Q: What does r2SCAN+rVV10 give for cubic BaO (100) deposited on rhombohedral Al₄C₃ (0001)?
A: The work of interfacial separation is 0.966 J/m2, the shortest distance across the interface is 1.91 Å and the interface dipole barrier is -2.07 eV.

Task: estimate the r2SCAN+rVV10 result for Fm-3m ScSe(100) on Im-3m W(110).
Answer: work of interfacial separation 2.08 J/m2, shortest distance across the interface 2.60 Å and contact potential across the interface -1.74 eV

Q: What does r2SCAN+rVV10 give for tetragonal In (101) deposited on rhombohedral MgPSe₃ (0001) (remark: this method failed a lab check: work of separation)?
A: The work of interfacial separation is 0.308 J/m2.

Task: estimate the r2SCAN+rVV10 result for hexagonal TaSi₂ (0001) deposited on orthorhombic BaSiO₃ (001) (remark: this method failed a lab check: work of separation).
Answer: work of interfacial separation 0.851 J/m2

Q: What does r2SCAN+rVV10 give for P-6m2 WN(0001) on P63/mmc Ta4AlC3(0001)?
A: The work of interfacial separation is 6.11 J/m2, the shortest distance across the interface is 2.65 Å and the contact potential across the interface is 0.529 eV.

Task: estimate the r2SCAN+rVV10 result for the W-terminated WC (0001) (tungsten carbide structure)–Au (001) interface.
Answer: work of separation (WoS) 4.14 J/m2, work of adhesion (limited to the metal's work of cohesion) 2.79 J/m2, equilibrium contact angle 0 degrees and vertical distance across the interface 2.20 Å

Task: estimate the r2SCAN+rVV10 result for orthorhombic SrSn (111) deposited on tetragonal NiSi₃P₄ (100), coincidence cell 2 (remark: this method failed a lab check: work of separation).
Answer: work of interfacial separation 1.33 J/m2

Q: What does r2SCAN+rVV10 give for P42/mnm V8N(110) on Pbam PbZrO3(001) (remark: this method failed a lab check: work of separation)?
A: The work of interfacial separation is 2.69 J/m2.

Task: estimate the r2SCAN+rVV10 result for hexagonal VP (101̄0) deposited on orthorhombic CoB (110).
Answer: work of interfacial separation 3.78 J/m2, shortest distance across the interface 2.09 Å and contact potential across the interface -0.354 eV

Q: What does r2SCAN+rVV10 give for cubic Na (110) deposited on hexagonal Nb₃S₄ (101̄0), coincidence cell 2?
A: The work of interfacial separation is 1.23 J/m2, the shortest distance across the interface is 2.68 Å and the contact potential across the interface is -2.11 eV.

Task: estimate the r2SCAN+rVV10 result for tetragonal V₈N (100) deposited on hexagonal Nb₃Se₄ (101̄0).
Answer: work of interfacial separation 2.73 J/m2, shortest distance across the interface 2.41 Å and contact potential across the interface -0.201 eV

Task: estimate the r2SCAN+rVV10 result for hexagonal Mg (0001) deposited on orthorhombic Cu₂GeTe₃ (101).
Answer: work of interfacial separation 1.03 J/m2, shortest distance across the interface 2.56 Å and contact potential across the interface -0.725 eV

Q: What does r2SCAN+rVV10 give for rhombohedral Bi₂Te₂Se (0001) deposited on cubic InP (111)A, coincidence cell 2?
A: The work of interfacial separation is 0.384 J/m2, the shortest distance across the interface is 3.20 Å and the interface dipole barrier is -0.400 eV.

Task: estimate the r2SCAN+rVV10 result for cubic LaS (100) deposited on tetragonal ScVO₄ (110) (remark: this method failed a lab check: work of separation).
Answer: work of interfacial separation 1.40 J/m2

Task: estimate the r2SCAN+rVV10 result for P6/mmm MgB2(10-10) on Fm-3m Cu(100), fit 4.
Answer: work of interfacial separation 3.26 J/m2, shortest distance across the interface 1.96 Å and contact potential across the interface 0.0456 eV

Q: What does r2SCAN+rVV10 give for I4/mmm In(001) on Fm-3m MgO(100) (remark: this method failed a lab check: work of separation)?
A: The work of interfacial separation is 0.415 J/m2.